We ran hybrid DFT (HSE06) on Nd on Ca's site in CaV2O6 (C2/m) (remark: 4f levels left out) and found that its donor level (0/+1) above E$_{v}$ is 3.64 eV and its donor ionization energy (0/+1) is 0.87 eV.
We ran hybrid DFT (HSE06) on tetragonal BiSr$_{4}$AsO (110) (I4mm) (terminated by a half layer of Sr, with Sr$_{2}$BiAsO beneath, from the bulk band edges) and found that its electron affinity (EA) is 0.86 eV.